Calculated properties

At the DFT-PBEsol level, Fe substituting for Al (site 1 of 2) in Ti2Ru5Al3 [P-1] (1 in 9) shows a substitution energy of 1.61 eV.
According to optB88-vdW, a neutral platinum-site vacancy (next to 4 Cu and 8 Pt) in Pt6CuIn [P4/mmm, tetragonal] (32-atom cell, from the pure elements) (remark: doubtful: it includes the strain energy of another functional's geometry) has an E_form of 1.24 eV.
According to r2SCAN+SOC, a neutral Ta vacancy (site 5 of 8) in Ta11Mo5 [Pm] (32-atom cell, Ta-rich) (remark: doubtful: it includes the strain energy of another functional's geometry) has an E_form of 2.98 eV.
At the DFT-r2SCAN level, the (10-10) facet of La2CrAl3 [P63/mmc, hexagonal] (14.8 Å film) shows a work function of 2.83 eV.